Computed values

Q: What does r2SCAN give for YSc2Al (space group P4mm)?
A: The electronic density of states near the Fermi level (within about 0.2 eV) is 1.140 states/eV per atom and the mean Fermi speed is 2.090 10⁵ m/s.

Q: What does r2SCAN give for the (100) surface of Y2VAsO8 (space group I-4m2) (10.6 Å film)?
A: The surface energy is 0.67 J/m².

Q: What does DD-r2SCANH give for CsFeMo2O8 (space group P-3) (remark: not the ground state)?
A: The calculated maximum gap around the Fermi energy is 5.060 eV, the calculated highest occupied to lowest unoccupied eigenvalue gap is 5.060 eV and the maximum local spin moment is 4.280 Bohr magnetons.

Task: estimate the DD-r2SCANH result for a neutral Pb vacancy in Pb2CdSnSe4 (space group R-3m) (32-atom cell).
Answer: calculated maximum gap around the Fermi energy 0.389 eV and calculated highest occupied to lowest unoccupied eigenvalue gap 0.292 eV

Q: What does PBEsol give for Sc5AuCu4 (space group P4/mmm)?
A: The electronic density of states near the Fermi level (within about 0.2 eV) is 0.728 states/eV per atom, the Hill-averaged shear modulus GH is 44.03 GPa, the aggregate Young's modulus Y (VRH) is 115.4 GPa, the elastic stiffness coefficient c11 is 147.4 GPa, the elastic stiffness coefficient c12 is 74.03 GPa and the elastic stiffness coefficient c13 is 81.88 GPa.

Q: What does r2SCAN+SOC give for a neutral Nb vacancy (V(Nb)) (site 3 of 3) in Nb5Ir7 (space group Pmm2) (24-atom cell, Ir-rich growth conditions) (remark: doubtful: it includes the strain energy of another functional's geometry)?
A: The defect formation enthalpy ΔHf is 1.88 eV.

Q: What does r2SCAN give for a neutral Sb vacancy in Al4As3Sb (space group I212121) (32-atom cell, from the pure elements)?
A: The defect formation enthalpy ΔHf is 3.73 eV.

Task: estimate the optB88-vdW result for ordered Sr0.5Ca0.5Ga2 (space group F-43m) (remark: doubtful).
Answer: electronic density of states near the Fermi level (within about 0.4 eV) 0.551 states/eV per atom

Task: estimate the PBEsol+D3(BJ) result for a 2D form of InGaSe3 (space group C2/m) (2 monolayers).
Answer: valence band maximum below the vacuum level 6.02 eV

Q: What does r2SCAN give for a W dopant on a Fe site (W(Fe)) in LiLa2FeO6 (space group R-3) (1-in-4 replacement) (remark: not the ground state; doubtful: the run may have ended in a false, metastable or unconverged electronic or spin state)?
A: The calculated maximum gap around the Fermi energy is 1.434 eV and the calculated highest occupied to lowest unoccupied eigenvalue gap is 0.000 eV.

Q: What does r2SCAN give for the Nb2Pd(100) surface (space group I4/mcm) (film thickness 6.3 Å)?
A: The electronic density of states near the Fermi level (within about 0.2 eV) is 1.138 states/eV per atom.

Task: estimate the r2SCAN result for Zn substituting for Si in VSi2 (space group P3212) (1 in 18).
Answer: substitutional energy 0.97 eV

Q: What does r2SCAN give for the CaVGe3(11-20) surface (space group P63/mmc) (film thickness 9.2 Å)?
A: The net magnetic moment μ is 0.25 μB per atom.

Q: What does GAM give for the Nb7Ru(100) surface (space group I4/mmm) (film thickness 11.4 Å) (remark: doubtful)?
A: The electronic density of states near the Fermi level (within about 0.2 eV) is 0.933 states/eV per atom.

Task: estimate the PET-OMAD-S (machine-learned potential) result for the (100) surface of Mo6Ag (space group Fmmm) (7.8 Å film).
Answer: surface energy 3.00 J/m²

Task: estimate the LDA result for a neutral Ti antisite on the Al site (Ti(Al)) in Ti3AlCN MAX phase (space group P-3m1) (48-site supercell, all Δμ = 0 relative to the elemental phases) (remark: doubtful: it includes the strain energy of another functional's geometry).
Answer: defect formation enthalpy ΔHf 1.08 eV

Task: estimate the HSE12 result for Ba2ScTiO6 (space group Fm-3m).
Answer: maximum local spin moment 0.263 Bohr magnetons

Task: estimate the PBEsol result for the (10-11) surface of ilmenite-type ZnSnO3 (space group R-3) (4.4 Å film).
Answer: valence band maximum below the vacuum level 6.78 eV

Task: estimate the r2SCAN+rVV10 result for the (001) surface of Ni6AuZn5 (space group P2/m) (12.5 Å film) (remark: doubtful: the cells may differ in a second way, such as a distortion that only some of them made, so their differences needn't come from the stated change).
Answer: work function 4.81 eV

Task: estimate the r2SCAN-L result for a Pb dopant on an In site (Pb(In)) in Hf6FeIn2 (space group P-62m) (1-in-6 replacement).
Answer: electronic density of states near the Fermi level (within about 0.4 eV) 0.992 states/eV per atom

Task: estimate the LDA result for the Sc2ZrO(10-10) surface (space group P63/mmc) (film thickness 8.2 Å).
Answer: electronic density of states near the Fermi level (within about 0.2 eV) 1.172 states/eV per atom

Task: estimate the PET-MAD-S 1.6 (machine-learned potential) result for the ZrTa2(10-10) surface (space group P63/mmc) (film thickness 4.8 Å).
Answer: surface energy 2.26 J/m²

Task: estimate the rMS-RPBEl result for a neutral Si antisite on the Mn site (Si(Mn)) in YMnVSi2 (space group I-4m2) (25-site supercell, all Δμ = 0 relative to the elemental phases) (remark: doubtful: it includes the strain energy of another functional's geometry).
Answer: defect formation enthalpy ΔHf 0.75 eV

Q: What does r2SCAN give for RbTcF6 (space group R-3m) (remark: doubtful: two programs disagree under PBEsol)?
A: The c is 7.544 Å and the mean bond length at the Rb site for 12-fold coordination is 2.991 Å.

Task: estimate the AM05 result for Ca2PbSnO6 (space group P21/c).
Answer: calculated electronic band gap 1.67 eV

Task: estimate the PBEsol result for Zn substituting for Pd in Pd2AgSn (space group P4/mmm) (1 in 16).
Answer: substitutional energy 0.68 eV

Q: What does vdW-DF give for the La4Y4Sc(101) surface (space group I4/mmm) (film thickness 9.1 Å)?
A: The electronic density of states near the Fermi level (within about 0.2 eV) is 2.195 states/eV per atom.

Task: estimate the HSE06+D3(BJ) result for NbW3S5Se3 (space group P3m1).
Answer: electronic density of states near the Fermi level (within about 0.4 eV) 0.155 states/eV per atom

Task: estimate the PET-OMat-S (machine-learned potential) result for Co7Pt (space group Fm-3m).
Answer: volume per atom 11.6 Å^3/atom

Q: What does LDA give for an Ir dopant on a Ti site (Ir(Ti)) in half-Heusler TiPtGe (1-in-8 replacement) (remark: doubtful: the moment doesn't fit the electron count, so bands are partly filled on this k-mesh)?
A: The net spin magnetic moment per cell is 0.540 Bohr magnetons and the maximum local spin moment is 0.169 Bohr magnetons.

Task: estimate the Stillinger-Weber (force field) result for Cd3SSe2 (space group Cc).
Answer: volume per atom 26.7 Å^3/atom

Task: estimate the PET-OMat-S (machine-learned potential) result for a Pt dopant on a Rh site (Pt(Rh)) (site 2 of 3) in Sr2Rh4NiSb3 (space group C222) (1-in-12 replacement).
Answer: substitutional energy 0.08 eV